{"formula": "WC electrode on a dielectric bilayer of 2.8 nm HfO2 and 0.4 nm SiO2 with 3 zirconium, 1 nitrogen and 2 platinum atoms in the capping, oxygen and contact planes respectively", "xc": "LDA", "gate voltage at threshold [V]": -0.103, "log₁₀ of the gate current density Jg [A/cm²]": -4.70, "channel charge density [10¹²/cm²]": 14.1, "effective work function [eV]": 4.10, "work of separation [J/m^2]": 5.26}
{"formula": "HfN/2.6 nm HfO2/0.5 nm SiO2 gate stack whose O layer contains 1 C and 2 N, whose contact layer contains 3 Ga and whose second atomic layer contains 3 C and 1 vacancy site(s)", "xc": "PBE", "gate voltage at threshold [V]": -0.0452, "log₁₀ of the gate current density Jg [A/cm²]": -4.66, "effective work function [eV]": 4.16, "work of separation [J/m^2]": 5.82}
{"formula": "1.8 nm HfO2 film on 0.4 nm SiO2 with a top electrode of TiN and 3 N in the oxygen atomic layer", "xc": "LDA", "gate voltage at threshold [V]": 0.0558, "channel charge density [10¹²/cm²]": 13.7, "effective work function [eV]": 4.25, "work of separation [J/m^2]": 7.79}
{"formula": "TiC on 2.9 nm HfO2 and 0.4 nm SiO2, oxygen plane with 3 N, contact plane with 4 Ga", "xc": "PBE", "gate voltage at threshold [V]": 0.656, "log₁₀ of the gate current density Jg [A/cm²]": -9.62, "channel charge density [10¹²/cm²]": 0.785, "effective work function [eV]": 4.86, "work of separation [J/m^2]": 4.61}
{"formula": "MoC on 2.2 nm HfO2 and 1 nm SiO2, cap plane with 2 Sc, contact plane with 3 Ta and 1 Ti", "xc": "drift-diffusion with the PBEsol/HSE06 barrier", "gate voltage at threshold [V]": -0.175}
{"formula": "TaC/HfO2 (1.8 nm)/SiO2 (0.5 nm) with 2 Y in the cap plane and 4 Hf in the contact plane", "xc": "LDA", "gate voltage at threshold [V]": -0.229, "log₁₀ of the gate current density Jg [A/cm²]": -0.562, "effective work function [eV]": 3.97, "work of separation [J/m^2]": 6.53}